{"compound": "Ta5Pd2", "space_group": "#139", "method": "EAM (force field)", "remark": "without LO-TO splitting", "highest optical phonon frequency at Γ [cm-1]": 158}
{"compound": "Rb2HfBr4I2", "space_group": "#12", "system": "uniaxial ε_[010] = +2.4%, ε_⊥ = 0", "method": "PBEsol", "remark": "without LO-TO splitting", "highest optical phonon frequency at Γ [cm-1]": 193}
{"compound": "K2BaCdBiSb", "space_group": "#24", "method": "SevenNet-l3i5 (machine-learned potential)", "remark": "without LO-TO splitting", "highest optical phonon frequency at Γ [cm-1]": 110}
{"compound": "ZrIrCuIn", "space_group": "F-43m", "method": "optB86b-vdW", "remark": "without LO-TO splitting", "highest optical phonon frequency at Γ [cm-1]": 186}
{"compound": "Ba2P", "space_group": "Pnnm", "method": "PET-OMat-S (machine-learned potential)", "remark": "without LO-TO splitting", "highest optical phonon frequency at Γ [cm-1]": 185}
{"compound": "Sc2WMo", "space_group": "P4mm", "method": "PBEsol", "remark": "without LO-TO splitting", "highest optical phonon frequency at Γ [cm-1]": 248}
{"compound": "Al6P5Sb", "space_group": "P3m1", "method": "PBEsol", "remark": "without LO-TO splitting", "highest optical phonon frequency at Γ [cm-1]": 462}
{"compound": "Hf2As3S", "space_group": "#99", "method": "PBEsol", "remark": "without LO-TO splitting", "highest optical phonon frequency at Γ [cm-1]": 269}
{"compound": "NaAgMgSiTe4", "space_group": "#82", "method": "HISS", "remark": "without LO-TO splitting", "highest optical phonon frequency at Γ [cm-1]": 375}
{"compound": "TaPd2Pt", "space_group": "#123", "method": "LDA", "remark": "without LO-TO splitting", "highest optical phonon frequency at Γ [cm-1]": 211}
{"compound": "Ta2GaC MAX phase", "space_group": "#194", "method": "r²SCAN", "remark": "without LO-TO splitting", "highest optical phonon frequency at Γ [cm-1]": 667}
{"compound": "Pt7Cu", "space_group": "#225", "method": "PET-OMat-S (machine-learned potential)", "remark": "without LO-TO splitting", "highest optical phonon frequency at Γ [cm-1]": 197}
{"compound": "K3TaS4", "space_group": "I-43m", "method": "LDA", "remark": "without LO-TO splitting", "highest optical phonon frequency at Γ [cm-1]": 425}
{"compound": "Nb2WMoC4", "space_group": "#8", "method": "PBEsol", "remark": "without LO-TO splitting", "highest optical phonon frequency at Γ [cm-1]": 656}
{"compound": "Ti3AuN", "space_group": "#221", "system": "+3% biaxial strain parallel to (001)", "method": "PBEsol", "remark": "without LO-TO splitting", "highest optical phonon frequency at Γ [cm-1]": 709}
{"compound": "AgCu5", "space_group": "#123", "system": "uniaxial ε_[110] = +1.5%, ε_⊥ = 0", "method": "PBEsol", "remark": "without LO-TO splitting", "highest optical phonon frequency at Γ [cm-1]": 244}
{"compound": "V4CoAg", "space_group": "#123", "method": "HSE06", "remark": "without LO-TO splitting", "highest optical phonon frequency at Γ [cm-1]": 321}
{"compound": "In3AuP4", "space_group": "#121", "method": "r²SCAN", "remark": "without LO-TO splitting", "highest optical phonon frequency at Γ [cm-1]": 315}
{"compound": "CaF2-type platinum dialuminide", "method": "PBEsol", "remark": "without LO-TO splitting", "highest optical phonon frequency at Γ [cm-1]": 299}
{"compound": "RbTcF6", "space_group": "#225", "system": "+1% biaxial strain parallel to (110)", "method": "PET-OMat-S (machine-learned potential)", "remark": "without LO-TO splitting", "highest optical phonon frequency at Γ [cm-1]": 626}
{"compound": "NiNb", "space_group": "#11", "system": "in the unit cell of NiHf", "method": "BEEF-vdW", "remark": "without LO-TO splitting", "highest optical phonon frequency at Γ [cm-1]": 220}
{"compound": "Hf4LiCu", "space_group": "Cmmm", "method": "PET-OMat-S (machine-learned potential)", "remark": "without LO-TO splitting", "highest optical phonon frequency at Γ [cm-1]": 409}
{"compound": "YBiO2I2", "space_group": "#99", "method": "SevenNet-l3i5+D3(BJ) (machine-learned potential)", "remark": "without LO-TO splitting", "highest optical phonon frequency at Γ [cm-1]": 464}
{"compound": "MgLu3O", "space_group": "#221", "method": "PBEsol", "remark": "without LO-TO splitting", "highest optical phonon frequency at Γ [cm-1]": 382}